Simulation summary

r²SCAN with HSE06 band edges predicts that a Sr vacancy defect (VSr) in tetragonal Sr3Sc2O6 in I4/mmm, tetragonal (4e (0, 0, 0.18), under optimal growth conditions for forming this defect) (remark: further charges may be stable) has a charge-state -1 formation energy (E_F at the VB maximum) of 3.65 eV and a charge-state -2 formation energy (E_F at the VB maximum) of 4.46 eV. r²SCAN+rVV10 with HSE06 band edges gives interstitial H in Ba2P2Se6 in P21/c (in the growth that favours it most) (remark: further charges may be stable) a charge-state +1 formation energy (E_F at the VB maximum) of 0.29 eV, a charge-state 0 formation energy (E_F at the VB maximum) of 2.31 eV and a charge-state -1 formation energy (E_F at the VB maximum) of 3.48 eV. r²SCAN with HSE06 band edges predicts that Y substituting for Ca (YCa) in scheelite-type CaSeO4 (assuming phase equilibrium with the bulk decomposition products) (remark: further charges may be stable) has a charge-state +1 formation energy (E_F at the VB maximum) of -2.58 eV. r²SCAN with HSE06 band edges predicts that a native Si interstitial (Si_i) in HP2-SiS2 (at the allowed chemical potentials that minimize its formation energy) has a charge-state +4 formation energy (E_F at the VB maximum) of -0.81 eV, a charge-state +3 formation energy (E_F at the VB maximum) of -0.48 eV, a charge-state +2 formation energy (E_F at the VB maximum) of -0.51 eV, a charge-state +1 formation energy (E_F at the VB maximum) of 1.77 eV, a charge-state 0 formation energy (E_F at the VB maximum) of 3.03 eV and a charge-state -1 formation energy (E_F at the VB maximum) of 5.97 eV. r²SCAN+rVV10 with HSE06 band edges predicts that interstitial Au in AgAuCl4 in C2/c (in equilibrium with the phases into which the crystal would decompose) (remark: further charges may be stable) has a charge-state +1 formation energy (E_F at the VB maximum) of 0.05 eV and a charge-state -1 formation energy (E_F at the VB maximum) of 3.36 eV. r²SCAN with HSE06 band edges gives Co substituting for Zn (CoZn) in tetragonal AgZn2InS4 in I-42m, tetragonal (at the allowed chemical potentials that minimize its formation energy) (remark: further charges may be stable) a charge-state 0 formation energy (E_F at the VB maximum) of 0.03 eV and a charge-state -1 formation energy (E_F at the VB maximum) of 2.33 eV. r²SCAN with HSE06 band edges predicts that F on O's site in Sm2O2(CN2) in P-3m1 (in the growth that favours it most) has a charge-state +1 formation energy (E_F at the VB maximum) of -2.76 eV. r²SCAN with HSE06 band edges predicts that a Mg vacancy defect (VMg) in tetragonal MgGa2SiAs4 in I-42m, tetragonal (at the allowed chemical potentials that minimize its formation energy) has a charge-state -1 formation energy (E_F at the VB maximum) of 2.43 eV and a charge-state -2 formation energy (E_F at the VB maximum) of 3.18 eV.